First-principles data

one-shot HSE06 on r2SCAN+rVV10 orbitals and geometries predicts that an isolated slab with 6 metal-atom layers built from bulk P21/c ZrO2 in the (100) orientation (no adsorbates) (remark: not checked against measurements) has a surface energy (mean of both faces) of 1.63 J/m2 and an energy relative to the bulk monoclinic (P21/c) phase of 468.5 meV per cation.
r2SCAN on r2SCAN+rVV10 geometries gives an unsupported 6-cation-layer (100) slab cleaved from ferroelectric o-Hf0.5Zr0.5O2 (Pca21) (P along c, Hf and Zr ordered on alternate planes, Cl substituted for 1 O per 26 Å² on each face, 2 Cl per O removed) (remark: not checked against measurements) a surface energy (mean of both faces, relative to the crystal and free HCl and H2O at 0 K) of 1.11 J/m2, an energy relative to the bulk monoclinic (P21/c) phase and free HCl and H2O at 0 K of 349.4 meV per cation, an energy of the crystal that it was cut from relative to the bulk monoclinic (P21/c) phase of 54.6 meV per cation, an energy change from the bare film (per O replaced by 2 Cl, taking up HCl and giving off H2O, negative if favorable) of -0.781 eV and a vacuum level at the polarization's positive face minus that at its negative face of -0.31 eV.
r2SCAN on r2SCAN+rVV10 geometries gives an unsupported 8-cation-layer (011) slab cleaved from ferroelectric o-HfO2 (Pca21) (P along [001], double-sided H2O adsorption (2 per face) with 1 H⁺ removed at P+ and re-adsorbed at P−, all per 37 Å² cell) (remark: not checked against measurements) a surface energy (mean of both faces, relative to the crystal and free H2O at 0 K) of 0.28 J/m2, an energy relative to the bulk monoclinic (P21/c) phase and free H2O at 0 K of 143.4 meV per cation and an energy of the crystal that it was cut from relative to the bulk monoclinic (P21/c) phase of 61.7 meV per cation.
r2SCAN+rVV10//rev-vdW-DF2 predicts that the (11-22) facet of VSi2 (vanadium disilicide) [P6222, #180] (outer planes as cut: VSi2/Si/VSi/VSi2 at depths of 0.0/1.2/1.3/1.6 Å) (remark: not checked against measurements) has a surface energy of 2.70 J/m2.